First-principles data

With GGA-PBE, we obtain for Ruddlesden–Popper Sr3Ti2O7 (space group I4/mmm, no. 139) (uniaxial strain ε = -2.4% along [110]) a hole effective mass (harmonic mean over directions) of 1.441 m_0, an E(ε) − E(0) of 5.613 meV/atom and a tension-positive uniaxial stress of -5.548 GPa.
With r²SCAN, we obtain for hexagonal SnO2 (space group P6222, no. 180) (remark: doubtful) a hole effective mass (harmonic mean over directions) of 6.464 m_0.
Calculations on NaScF4 (space group R-3m) with rSCAN (remark: doubtful) yield a hole effective mass (harmonic mean over directions) of 2.651 m_0.
With LDA, we obtain for rhombohedral Al7P3As2Sb2 (space group R3m, no. 160) a hole effective mass (harmonic mean over directions) of 0.263 m_0.
With LDA, we obtain for trigonal GaAlN2 (space group P3m1, no. 156) (-0.75% (11-20) biaxial strain) a hole effective mass (harmonic mean over directions) of 0.732 m_0, an E(ε) − E(0) of 1.553 meV/atom and a mean in-plane stress (negative in compression) of -3.121 GPa.
With LDA, we obtain for orthorhombic SnO (space group Cmce, no. 64) a hole effective mass (harmonic mean over directions) of 0.824 m_0.
With PW91, we obtain for tetragonal Sr2AlNbO6 (space group P4/mmm, no. 123) (-1% (100) biaxial strain) (remark: doubtful) a hole effective mass (harmonic mean over directions) of 1.242 m_0.
With GGA-PBEsol, we obtain for monoclinic In2GaAlS6 (space group Cm, no. 8) a hole effective mass (harmonic mean over directions) of 1.027 m_0.
Calculations on tetragonal Sr2TiSnO6 (space group P4/mmm, no. 123) (under 2 GPa pressure) with vdW-DF-C09 (remark: doubtful) yield a hole effective mass (harmonic mean over directions) of 1.237 m_0.
With GGA-PBEsol, we obtain for trigonal MgZnO2 (space group P-3m1, no. 164) (uniaxial strain ε = -2.4% along [11-20]) a hole effective mass (harmonic mean over directions) of 1.199 m_0, an E(ε) − E(0) of 4.480 meV/atom and a tension-positive uniaxial stress of -6.422 GPa.
Calculations on monoclinic YScBN3 (space group C2/m, no. 12) with GGA-PBE yield a hole effective mass (harmonic mean over directions) of 1.216 m_0.
With PBE+D3(BJ), we obtain for trigonal HfZrSnS6 (space group P3m1, no. 156) a hole effective mass (harmonic mean over directions) of 0.687 m_0.